Computed values

Task: estimate the LDA result for Y6Ga6Se2S in No. 12 (remark: doubtful: it includes the strain energy of another functional's geometry).
Answer: Y2Ga2Se–Y2Ga2S mixing energy (R-3m endmembers as reference) 3.941 meV atom⁻¹